formula & case & method & remark & ⁷¹Ga quadrupolar coupling constant C_Q [MHz] & η$_Q$ \\
\hline
amorphous InGaZnO$_4$ & Ga atom (bonded to 4 O; 3.30 Å from the defect) at interstitial H (charge -1; as a hydroxyl; nearest metals Zn at 2.6 Å, Zn at 2.7 Å, In at 2.7 Å, Ga at 3.1 Å and Ga at 3.3 Å) & r2SCAN & such values missed their lab check; a learned potential made the glass; metals trap two of the electrons, and in HSE06 such forms are almost never as stable as charge +1; includes a lasting rearrangement of the glass; the sign means little, as η is near 1 & 15.0 & 0.97 \\